AgSn4P6O24 [#2] / r2SCAN / depth of the opposite-spin VBM below the overall VBM 0.08 eV / onset of opposite-spin states above the bottom of the conduction band 4.02 eV
Fr2CrH4F10 [P21/c] / r2SCAN+U / depth of the opposite-spin VBM below the overall VBM 1.54 eV / onset of opposite-spin states above the bottom of the conduction band 1.46 eV
V4LiOF11 [#1] / r2SCAN+U / depth of the opposite-spin VBM below the overall VBM 3.02 eV / onset of opposite-spin states above the bottom of the conduction band 1.37 eV
CoZnPbF6 [#163] / r2SCAN+U / depth of the opposite-spin VBM below the overall VBM 0.52 eV / onset of opposite-spin states above the bottom of the conduction band 0.21 eV
SnHfEuRaO6 [#216] / r2SCAN / depth of the opposite-spin VBM below the overall VBM 3.53 eV / onset of opposite-spin states above the bottom of the conduction band 0.16 eV
CuCr3P4O16 [#6] / r2SCAN+U / depth of the opposite-spin VBM below the overall VBM 0.54 eV / onset of opposite-spin states above the bottom of the conduction band 1.46 eV
UNaK2Cl6 [#14] / r2SCAN+U / depth of the opposite-spin VBM below the overall VBM 3.37 eV / onset of opposite-spin states above the bottom of the conduction band 0.25 eV
YCeS3 [#62] / r2SCAN / depth of the opposite-spin VBM below the overall VBM 1.09 eV / onset of opposite-spin states above the bottom of the conduction band 0.01 eV
AgK6F12 [#148] / r2SCAN / depth of the opposite-spin VBM below the overall VBM 0.98 eV / onset of opposite-spin states above the bottom of the conduction band 1.08 eV
V2PaBa3O9 [#8] / r2SCAN+U / depth of the opposite-spin VBM below the overall VBM 1.69 eV / onset of opposite-spin states above the bottom of the conduction band 0.74 eV
K3NaCr2Br9 [P-3m1] / r2SCAN+U+rVV10 / depth of the opposite-spin VBM below the overall VBM 1.21 eV / onset of opposite-spin states above the bottom of the conduction band 2.34 eV
Lu5Tc2O12 [C2/m] / r2SCAN / depth of the opposite-spin VBM below the overall VBM 0.07 eV / onset of opposite-spin states above the bottom of the conduction band 0.45 eV
ScAm(BO3)2 [R-3] / r2SCAN / depth of the opposite-spin VBM below the overall VBM 2.05 eV / onset of opposite-spin states above the bottom of the conduction band 2.40 eV
AuMgF6 [#148] / r2SCAN / depth of the opposite-spin VBM below the overall VBM 1.04 eV / onset of opposite-spin states above the bottom of the conduction band 0.07 eV
Pb2VO9As2 [#14] / r2SCAN+U / depth of the opposite-spin VBM below the overall VBM 0.78 eV / onset of opposite-spin states above the bottom of the conduction band 0.77 eV
Yb2ZnS2O14Te2 [#2] / r2SCAN / depth of the opposite-spin VBM below the overall VBM 0.04 eV / onset of opposite-spin states above the bottom of the conduction band 3.78 eV